With PBE, we obtain for zinc-blende indium bismuthide (remark: doubtful) a density of electronic states g(E) within roughly 0.2 eV on either side of the Fermi level of 0.089 states/eV per atom.